La2MnRu3As4 (P-4m2) was studied in SevenNet-0 (machine-learned potential) (remark: without LO-TO splitting), where its highest-frequency Γ mode without LO–TO splitting equals 198 cm-1.
Within MACE-MPA-0 (machine-learned potential), La₄Y₄SnGe₃N₂ (Amm2, no. 38) (remark: without LO-TO splitting) is found to have a highest-frequency Γ mode without LO–TO splitting of 469 cm-1.
Within DFT-HSE06, RuNi2Al3 (P-3m1) (remark: without LO-TO splitting) is found to have a highest-frequency Γ mode without LO–TO splitting of 364 cm-1.
Within SevenNet-0 (machine-learned potential), Re₈Ge (I4/mmm, no. 139) (remark: without LO-TO splitting) is found to have a highest-frequency Γ mode without LO–TO splitting of 162 cm-1.
GaSc₃N₃As (P3m1, no. 156) was studied in PET-MAD-S 1.6 (machine-learned potential) (remark: without LO-TO splitting), where its highest-frequency Γ mode without LO–TO splitting equals 632 cm-1.
La₄BiAs₂Te (P2/m, no. 10) was studied in PET-MAD-S 1.6 (machine-learned potential) (remark: without LO-TO splitting), where its highest-frequency Γ mode without LO–TO splitting equals 147 cm-1.
Within DFT-PBEsol, Co₃Ni (P4/mmm, no. 123) (remark: without LO-TO splitting) is found to have a highest-frequency Γ mode without LO–TO splitting of 260 cm-1.
Within WC, Pb₂Ca₂Sb₂Se (I4/mmm, no. 139) (remark: without LO-TO splitting) is found to have a highest-frequency Γ mode without LO–TO splitting of 363 cm-1.
Co₅Ti₆ (Immm, no. 71) was studied in DFT-PBEsol (remark: without LO-TO splitting), where its highest-frequency Γ mode without LO–TO splitting equals 315 cm-1.
Within MACE-MPA-0 (machine-learned potential), CdHgSSe (P3m1, no. 156) (biaxial ε∥ = -1.6%, (0001) plane) (remark: without LO-TO splitting) is found to have a highest-frequency Γ mode without LO–TO splitting of 230 cm-1.
PbCoF₄ (C2/m, no. 12) was studied in SevenNet-0 (machine-learned potential) (remark: without LO-TO splitting), where its highest-frequency Γ mode without LO–TO splitting equals 385 cm-1.
Within BLYP+D3, GeGaSbSe (P3m1, no. 156) (remark: doubtful: it relaxed to a cell whose proportions differ from the given one's by over 8%; without LO-TO splitting) is found to have a highest-frequency Γ mode without LO–TO splitting of 276 cm-1.
B2 IrAl (Pm3̄m, no. 221) (pressure: 16 GPa) was studied in AM05+SOC (remark: without LO-TO splitting), where its highest-frequency Γ mode without LO–TO splitting equals 339 cm-1.
MnCuNi₂Al₄ (P4/mmm, no. 123) was studied in DFT-PBEsol (remark: without LO-TO splitting), where its highest-frequency Γ mode without LO–TO splitting equals 359 cm-1.
Within PET-MAD-S 1.6 (machine-learned potential), CsKPH5 (Cm) (remark: without LO-TO splitting) is found to have a highest-frequency Γ mode without LO–TO splitting of 2094 cm-1.
Li2Ba2AsBi (P-6m2) was studied in DFT-PBEsol (remark: without LO-TO splitting), where its highest-frequency Γ mode without LO–TO splitting equals 368 cm-1.
Within GFN1-xTB (tight binding), NiRu₇ (Fm3̄m, no. 225) (remark: without LO-TO splitting) is found to have a highest-frequency Γ mode without LO–TO splitting of 141 cm-1.
P2Se5 (C2/m) was studied in rev-vdW-DF2 (remark: without LO-TO splitting), where its highest-frequency Γ mode without LO–TO splitting equals 341 cm-1.
Ag3SeH (Pm-3m) was studied in DFT-PBEsol (remark: without LO-TO splitting), where its highest-frequency Γ mode without LO–TO splitting equals 424 cm-1.
Pb₂CSn (Ama2, no. 40) was studied in MACE-MPA-0 (machine-learned potential) (remark: without LO-TO splitting), where its highest-frequency Γ mode without LO–TO splitting equals 464 cm-1.
Mg₅RhZn (P4/mmm, no. 123) was studied in PET-OMAD-S (machine-learned potential) (remark: without LO-TO splitting), where its highest-frequency Γ mode without LO–TO splitting equals 297 cm-1.
La₄Si₂O (I4/mmm, no. 139) was studied in MACE-MPA-0 (machine-learned potential) (remark: without LO-TO splitting), where its highest-frequency Γ mode without LO–TO splitting equals 332 cm-1.
Within DFT-PBEsol, Ta2Nb3Ag (Cmmm) (remark: without LO-TO splitting) is found to have a highest-frequency Γ mode without LO–TO splitting of 212 cm-1.
C₂N₂Se₄ (P2₁/c, no. 14) was studied in rVV10 (remark: without LO-TO splitting), where its highest-frequency Γ mode without LO–TO splitting equals 2106 cm-1.
Zn₂Pb₂SbPAs₂ (P1, no. 1) was studied in PET-OMAD-S (machine-learned potential) (remark: without LO-TO splitting), where its highest-frequency Γ mode without LO–TO splitting equals 321 cm-1.
Within MACE-MPA-0 (machine-learned potential), EuMg₅ (F4̄3m, no. 216) (remark: without LO-TO splitting) is found to have a highest-frequency Γ mode without LO–TO splitting of 304 cm-1.
Within PET-MAD-S 1.6 (machine-learned potential), ZrPo (P6₃/mmc, no. 194) (+1.5% axial strain along [11̄00] at fixed cross-section) (remark: without LO-TO splitting) is found to have a highest-frequency Γ mode without LO–TO splitting of 161 cm-1.
Within PET-OMat-S (machine-learned potential), Al7NAs6 (R3m) (remark: without LO-TO splitting) is found to have a highest-frequency Γ mode without LO–TO splitting of 684 cm-1.
Within HSE06+D3(BJ), C₂As₂F₁₂N₂Te₄ (P2₁/c, no. 14) (pressure: 4 GPa) (remark: without LO-TO splitting) is found to have a highest-frequency Γ mode without LO–TO splitting of 2463 cm-1.
Within rVV10, C₅H₁₂Cl₂N₄OZn (P1̄, no. 2) (pressure: 6 GPa) (remark: without LO-TO splitting) is found to have a highest-frequency Γ mode without LO–TO splitting of 3420 cm-1.
Within PET-OMAD-S (machine-learned potential), Zr₃Cu₄SiGe (P6̄, no. 174) (remark: without LO-TO splitting) is found to have a highest-frequency Γ mode without LO–TO splitting of 359 cm-1.
Within EAM (force field), CoPt₃ (I4/mmm, no. 139) (remark: without LO-TO splitting) is found to have a highest-frequency Γ mode without LO–TO splitting of 206 cm-1.